Computed values

At the r²SCAN level, neutral Ga(Pd) in CaRuPd2Ga4 [R-3m] (cell size N_atoms = 32) shows an average outward breathing displacement of the defect's nearest neighbours of -0.081 angstrom and a maximum displacement of a host atom from its unrelaxed position of 0.299 angstrom.